RbZn2(HPO4)(PO4) (space group P-1), H vacancy, at the defect's most favorable μ limit
functional: r²SCAN with HSE06 band edges
E_form at the VBM (q = +1): 1.20 eV
E_form at the VBM (q = 0): 1.84 eV
E_form at the VBM (q = -1): 3.55 eV

TiSn2O4 (space group P42/mbc), substitutional Al on the Ti site, at the defect's most favorable μ limit
functional: r²SCAN with HSE06 band edges
remark: further charges may be stable
E_form at the VBM (q = 0): 1.21 eV
E_form at the VBM (q = -1): 1.49 eV

α-BaSn(PO4)2, O self-interstitial, at the defect's most favorable μ limit
functional: r²SCAN with HSE06 band edges
E_form at the VBM (q = +2): 1.53 eV

BiSb3O9 (space group P21/m), Gd on Bi's site, in equilibrium with the phases into which the crystal would decompose
functional: r²SCAN with HSE06 band edges
E_form at the VBM (q = 0): 0.09 eV

monoclinic HfO2 (space group P21/c), Bi on Hf's site, in the growth that favours it most
functional: r²SCAN with HSE06 band edges
remark: further charges may be stable
E_form at the VBM (q = +1): -0.54 eV
E_form at the VBM (q = 0): 1.53 eV
E_form at the VBM (q = -1): 3.52 eV

CaAgP (space group P-62m), Ca self-interstitial, at the defect's most favorable μ limit
functional: r²SCAN with HSE06 band edges
remark: further charges may be stable
E_form at the VBM (q = +2): 4.16 eV
E_form at the VBM (q = +1): 4.29 eV
E_form at the VBM (q = 0): 4.44 eV

YSc2N3 (space group P-3m1), antisite Y on the Sc sublattice, at the defect's most favorable μ limit
functional: r²SCAN with HSE06 band edges
E_form at the VBM (q = 0): 0.23 eV

polonium dioxide (space group Fm-3m), substitutional Cl on the O site, at the defect's most favorable μ limit
functional: r²SCAN with HSE06 band edges
remark: further charges may be stable
E_form at the VBM (q = +1): 0.41 eV